Calculated properties

At the r²SCAN level, Ba2InPaO6 (Fm-3m) shows a highest nuclear quadrupole resonance frequency of oxygen of 0.297 MHz.
At the r²SCAN level, Lu$_5$Co$_4$Ge$_{10}$ (P4/mbm, tetragonal) shows an atomic volume of 17.0 Å^3/atom.